First-principles data

With rev-vdW-DF2//r²SCAN+rVV10, we obtain for the reaction NH3 → NH2* + H* (dissociative adsorption) on bare MgO(100) (1.41 nm² cell) (remark: not checked against measurements) an adsorption energy before reaction (negative if bound) of -0.57 eV.
Calculations on the reaction Hf-N + H2 → Hf-H + H-N of one molecule with one Hf-N bond in glassy Hf2Si2O5N2 (at a single Hf–N bond (length 2.05 Å) picked for a low-lying product, the Hf attacked having 3 N and 3 O bonded and the N leaving having 1 Si and 2 Hf, angled 116° and 130° to the bond) with r²SCAN on r²SCAN+rVV10 geometries (remark: barely checked against measurements; a learned potential made the glass; probably about 0.2 eV too low, to judge by coupled cluster on molecules; the search is unsure in glasses with a metal; the attacked bond doesn't fully break) yield a transition-state energy (relative to the free gas and the empty glass) of 0.94 eV and an activation barrier (from the molecule's lowest state beside the bond) of 0.45 eV.